Formula & Space group & Theory & Volume per atom [Å3/atom] \\
\hline
Al2Pt5Y & I4/mmm, No. 139 & DFT (r2SCAN) & 15.8 \\